Calculated properties

PBEsol (partly with r2SCAN force constants) + T-matrix and Boltzmann transport gives interstitial As in 4H-SiC (P63mc) (4H polytype, charge +5, no free-carrier scattering, averaged over directions) (remark: the same calculation in r2SCAN missed its lab check on dopants that give free carriers; the defect's scattering is probably a little low; rough, as it's largely extrapolated to long waves; from a small supercell, whose images affect the defect strongly) a lattice thermal conductivity at 300 K (1e21 defects/cm³) of 59.5 W/(m K).
HSE06 (partly with r2SCAN force constants) + T-matrix and Boltzmann transport gives Gd replacing Zn (Gd_Zn) in ZnInGaO4 (R3m) (modeled as ordered, 1 x 10^20 defects per cm^3 of charge +1, ignoring phonon scattering by free carriers, mean over all directions) (remark: the same calculation in r2SCAN missed its lab check on dopants that give free carriers; the defect's scattering is probably a little low; the real, disordered material conducts heat much less well) a lattice thermal conductivity at 300 K (free paths limited by boundaries to 20 nm) of 4.97 W/(m K), a lattice thermal conductivity at 300 K (free paths limited by boundaries to 100 nm) of 7.80 W/(m K) and a lattice thermal conductivity at 300 K (free paths limited by boundaries to 1000 nm) of 11.8 W/(m K).
HSE06 (partly with r2SCAN force constants) + T-matrix and Boltzmann transport predicts that As on Al's site in wurtzite AlN (P63mc) (charge -1, 1 unpaired electron, no free-carrier scattering, 1e20 defects/cm³) (remark: the same calculation in r2SCAN missed its lab check on dopants that give free carriers; the defect's scattering is probably a little low; leaves out scattering by the defect's spin or reorientation; from a small supercell, whose images affect the defect strongly) has a lattice thermal conductivity at 300 K (perpendicular to c) of 103 W/(m K) and a lattice thermal conductivity at 300 K (along c) of 106 W/(m K).
PBEsol (partly with r2SCAN force constants) + T-matrix and Boltzmann transport gives Bi replacing Si (Bi_Si) in β-Si3N4 (q = -1, Bi relaxed off-site to a vacancy–interstitial-like geometry, no electron–phonon scattering, defect density 1e20 cm⁻³, isotropic average) (remark: the same calculation in r2SCAN missed its lab check on dopants that give free carriers; this method makes the pure crystal's conductivity far too high) a lattice thermal conductivity at 300 K (with only the defect's mass change) of 55.8 W/(m K).
r2SCAN + T-matrix and Boltzmann transport gives Mo replacing Zn (Mo_Zn) in B4 ZnO (1×10²⁰ defects per cm³ in the +3 charge state, 1 unpaired spin each, without phonon-carrier scattering, isotropic average) (remark: this method missed its lab check on dopants that give free carriers; leaves out scattering by the defect's spin or reorientation) a lattice thermal conductivity at 300 K (with only the defect's mass change) of 44.9 W/(m K).
PBEsol (partly with r2SCAN force constants) + T-matrix and Boltzmann transport predicts that a substitutional Zn atom (Zn_C) in C (Fd-3m) (neutral charge state, spin moment 2 μ_B, defect density 1×10²⁰ cm⁻³) (remark: the same calculation in r2SCAN missed its lab check; leaves out scattering by the defect's spin or reorientation; rough, as its spin state depends on the k-points) has a lattice thermal conductivity at 300 K (free paths limited by boundaries to 20 nm) of 60.0 W/(m K), a lattice thermal conductivity at 300 K (free paths limited by boundaries to 100 nm) of 144 W/(m K) and a lattice thermal conductivity at 300 K (free paths limited by boundaries to 1000 nm) of 227 W/(m K).
HSE06 (partly with r2SCAN force constants) + T-matrix and Boltzmann transport gives Sn replacing Zr (Sn_Zr) in baddeleyite (ZrO2) (zero charge, [defect] = 1×10²⁰ /cm³, axes chosen with a shortest and c longest) (remark: the same calculation in r2SCAN missed its lab check; the host's anharmonic force constants fit less well than usual) a lattice thermal conductivity at 300 K (along b) of 10.5 W/(m K).
r2SCAN + T-matrix and Boltzmann transport predicts that Ni on Ge's site in diamond-cubic Ge (Fd-3m) (neutral, 1e20 defects/cm³) (remark: this method missed its lab check; rough, as its electronic state depends on the k-points) has a lattice thermal conductivity at 300 K (with only the defect's mass change) of 59.6 W/(m K) and a lattice thermal conductivity at 300 K (with only the defect's force-constant change) of 20.3 W/(m K).
HSE06 (partly with r2SCAN force constants) + T-matrix and Boltzmann transport predicts that Ce replacing Ga (Ce_Ga) in β-Ga2O3 (octahedral Ga site, +1 charge state, free-carrier scattering neglected, directionally averaged) (remark: the same calculation in r2SCAN missed its lab check on dopants that give free carriers; the defect's scattering is probably a little low) has a lattice thermal conductivity at 300 K (1e17 defects/cm³) of 16.2 W/(m K), a lattice thermal conductivity at 300 K (1e18 defects/cm³) of 16.1 W/(m K), a lattice thermal conductivity at 300 K (1e19 defects/cm³) of 15.3 W/(m K), a lattice thermal conductivity at 300 K (1e20 defects/cm³) of 11.9 W/(m K) and a lattice thermal conductivity at 300 K (1e21 defects/cm³) of 6.23 W/(m K).
r2SCAN + T-matrix and Boltzmann transport gives Co on Hf's site in monoclinic HfO2 (P21/c) (charge -2, 3 unpaired electrons, no free-carrier scattering, 1e20 defects/cm³, averaged over directions) (remark: this method missed its lab check on dopants that give free carriers; leaves out scattering by the defect's spin or reorientation; the host's anharmonic force constants fit less well than usual) a lattice thermal conductivity at 300 K (with only the defect's mass change) of 12.4 W/(m K).
PBEsol (partly with r2SCAN force constants) + T-matrix and Boltzmann transport gives B replacing In (B_In) in wurtzite InN (P63mc) (charge +1, 1 unpaired electron, off-site B, no free-carrier scattering, 1×10²⁰ cm⁻³, direction-averaged) (remark: the same calculation in r2SCAN missed its lab check on dopants that give free carriers; leaves out scattering by the defect's spin or reorientation; from a small supercell, whose images affect the defect strongly; the host's gap nearly or wholly closes in this functional; sensitive to a small gap between the defect's levels) a lattice thermal conductivity at 300 K (with only the defect's mass change) of 66.0 W/(m K).
HSE06 (partly with r2SCAN force constants) + T-matrix and Boltzmann transport gives Ti replacing Ga (Ti_Ga) in cubic GaAs (defect charge -1, spin moment 2 μ_B, phonon-electron scattering not included) (remark: the same calculation in r2SCAN missed its lab check on dopants that give free carriers; the defect's scattering is probably a little low; leaves out scattering by the defect's spin or reorientation; from a small supercell, whose images affect the defect strongly) a lattice thermal conductivity at 300 K (1e17 defects/cm³) of 46.2 W/(m K), a lattice thermal conductivity at 300 K (1e18 defects/cm³) of 45.8 W/(m K), a lattice thermal conductivity at 300 K (1e19 defects/cm³) of 43.2 W/(m K), a lattice thermal conductivity at 300 K (1e20 defects/cm³) of 30.9 W/(m K) and a lattice thermal conductivity at 300 K (1e21 defects/cm³) of 13.9 W/(m K).